Calculated properties

Q: What does HSE06 ΔSCF on r2SCAN+rVV10 geometries give for a Cr atom (bonded to 6 C) of intact adsorbed Cr(CO)6 on hydroxylated m-HfO$_{2}$($\bar{1}$11) with terminal and bridging OH coverages of 2.3 and 2.3 nm⁻² (surface coverage 0.76 nm⁻²) (remark: not checked against measurements; a bond of the surface opens; less sure for a transition metal in a compound)?
A: The core-level Cr 2p3/2 binding-energy shift (relative to Cr bonded to 6 C in gaseous Cr(CO)6) is -1.62 eV.